Calculated properties

Compound  Symmetry  System  Functional  Remark  C$_Q$(⁹¹Zr) [MHz]
HfZrO$_4$  Pc, #7  fluorine-for-oxygen substitution complexed with a titanium-for-hafnium substitution, polar orthorhombic phase, Hf and Zr in alternate (001) planes, charge -1, spin 1, on the O site with 2 Hf and 1 Zr at a mean 2.11 Å, about C1 symmetry, nucleus: Zr with 7 O at 2.05 to 2.26 Å, 3.89 Å from the atom with the most spin  PBEsol on HSE06 geometries  not checked against measurements; the sign means little, as η is near 1  15.0
monoclinic ZrO2  P21/c  Cl on O's site next to a vacancy of O, charge 0, spin 1/2, on the O site with 3 Zr at a mean 2.09 Å and the O site with 3 Zr at a mean 2.09 Å, about C1 symmetry, nucleus: Zr with 5 O at 2.11 to 2.34 Å and 1 Cl at 2.42 Å, with the most spin  r²SCAN on HSE06 geometries  not checked against measurements  -39.6